First-principles data

Compound & Case & Functional & Atoms-in-molecules (AIM) Bader charge of Y [e] & Summed ligand Bader charge [e] & Y atom outward displacement [angstrom] & Smallest bond length linking the yttrium atom to the surface [angstrom] & Number of surface bonds retained by the Y atom \\
\hline
Y$_2$O$_3$ (bixbyite), (111) surface, no adsorbates & top Y atom (originally bonded to 5 O) carrying 3 OCH3 (the surface has 3 H on its O atoms), 1.94 nm² slab cell & r²SCAN+rVV10 & 2.22 & -2.46 & -0.06 & 2.13 & 3 \\